Calculated properties

Q: What does PET-MAD-S 1.6 (machine-learned potential) give for PdPbS2 (space group Imma) (under 8 GPa)?
A: The volume is 19.4 A^3/atom.